First-principles data

r²SCAN run on Zr2Ir2Au (#127) finished: n(Zr 4d) per atom summed over filled states = 3.0, zirconium 4d band centre (filled states only, Fermi level at zero) = -3.00 eV, n(Ir 5d) per atom summed over filled states = 8.0, iridium 5d band centre (filled states only, Fermi level at zero) = -3.00 eV, n(Au 5d) per atom summed over filled states = 9.6, gold 5d band centre (filled states only, Fermi level at zero) = -4.57 eV
r²SCAN run on La3Cu2Zn (P4/mmm) finished: n(Zn 3d) per atom summed over filled states = 9.9, zinc 3d band centre (filled states only, Fermi level at zero) = -7.20 eV
r²SCAN run on KSbClF3 (#61) finished: n(Cl 3p) per atom summed over filled states = 5.6, Cl 3p-band center vs. VBM (occupied states) = -0.93 eV, n(F 2p) per atom summed over filled states = 5.6, F 2p-band center vs. VBM (occupied states) = -3.58 eV
r²SCAN run on SrAu4Sn (#216) finished: n(Au 5d) per atom summed over filled states = 9.8, gold 5d band centre (filled states only, Fermi level at zero) = -4.40 eV, n(Sn 5s) per atom summed over filled states = 1.8, tin 5s band centre (filled states only, Fermi level at zero) = -6.83 eV, n(Sn 5p) per atom summed over filled states = 3.2, tin 5p band centre (filled states only, Fermi level at zero) = -2.35 eV